Within r2SCAN+rVV10, the band of the twist of SiH2 bonded to C and Ge (mixed with the rock of CH3 bonded to Si; one mode per cell) at the reacting site after the step SiH3CH3(g) → SiH2CH3* + H* (at neighbouring atoms of two dimers in one row (bare Ge and bare Ge)) on (2×1) reconstruction of clean Si(001) (2.4 nm² surface cell) (remark: the product may have lower forms) is found to have a harmonic normal-mode frequency of 603 cm-1 and an ω_harm (D in place of H) of 432 cm-1.
The band of the bend of OH bonded to Si (mixed with the Si-O stretch of OH bonded to Si; the 3rd highest in wavenumber of 3 such; 2 modes per cell) at the reacting site before the step O-H* + SiH3(NiPr2) → O-SiH3* + HNiPr2 on a-SiO₂ with 4.1 surface OH sites per nm² (1.5 nm² surface cell) was studied in PBEsol (remark: such values missed their lab check in r2SCAN+rVV10; one small patch, and a learned potential made the glass; less sure, as it couples to atoms that were held), where its ω_harm (intensity-weighted mean) equals 844 cm-1.